DFT results

r2SCAN+SOC run on La3Zn2Al (space group P4/mmm), (110) surface, 5.2 Å film (remark: doubtful) finished: density of states within about 0.2 eV of the Fermi level = 0.884 states/eV per atom
DFT (PBEsol) run on Rh2Co, (0001) film, about 13 Å thick ({111} on the underlying cubic axes) finished: density of states within about 0.2 eV of the Fermi level = 1.540 states/eV per atom, spin polarisation near the Fermi level = -16.37 %, largest spin moment on one atom = 1.740 μB
DFT (r2SCAN) run on HfZr4N(110) slab (space group P-1, No. 2), 3.7 Å thick finished: density of states within about 0.2 eV of the Fermi level = 1.236 states/eV per atom
hybrid DFT (HSE06) run on Y3IrPd2Al3 (space group P-62m), (10-10) surface, 12.1 Å film finished: density of states within about 0.2 eV of the Fermi level = 0.553 states/eV per atom
DFT (r2SCAN) run on ZrIr2(001) slab (space group I4_1/amd, No. 141), 18.5 Å thick finished: density of states within about 0.2 eV of the Fermi level = 0.700 states/eV per atom
vdW-DF-cx run on VW2Cr3 (space group P4/mmm) finished: density of states within about 0.2 eV of the Fermi level = 0.591 states/eV per atom
r2SCAN+SOC run on Sc8RuCu2 (space group C2/m), (110) surface, 8.9 Å film finished: density of states within about 0.2 eV of the Fermi level = 1.066 states/eV per atom
DFT (r2SCAN) run on TiCu3 (space group Pmmn, No. 59) finished: density of states within about 0.2 eV of the Fermi level = 0.618 states/eV per atom
hybrid DFT (HSE06) run on Ba2SnBi2(100) slab (space group P4/mbm, No. 127), 16.8 Å thick finished: density of states within about 0.2 eV of the Fermi level = 0.304 states/eV per atom
r2SCAN+D3(BJ) run on Cu2Sb2Se5 (space group C2/m, No. 12) finished: density of states within about 0.2 eV of the Fermi level = 0.532 states/eV per atom
DFT (PBEsol) run on TaNb2O6(101) slab (space group P4_2/mnm, No. 136), 8.6 Å thick finished: density of states within about 0.2 eV of the Fermi level = 0.400 states/eV per atom
vdW-DF3-opt2 run on V3W2Mo3 (space group Immm, No. 71) finished: density of states within about 0.2 eV of the Fermi level = 0.547 states/eV per atom
hybrid DFT (HSE06) run on Pt3Ag2(101) slab (space group I4/mmm, No. 139), 8.3 Å thick finished: density of states within about 0.2 eV of the Fermi level = 0.460 states/eV per atom
DFT-LDA run on TaAuAl(100) slab (space group P4/nmm, No. 129), 8.5 Å thick finished: density of states within about 0.2 eV of the Fermi level = 0.620 states/eV per atom
PBEsol+SOC run on FeCo4Ni4 (space group I4/mmm) finished: density of states within about 0.2 eV of the Fermi level = 1.043 states/eV per atom, largest spin moment on one atom = 2.632 μB, largest orbital moment on one atom, in size = 0.076 μB
DFT (r2SCAN) run on NbCrP (space group P-62m, No. 189) finished: density of states within about 0.2 eV of the Fermi level = 0.720 states/eV per atom, largest spin moment on one atom = 0.000 μB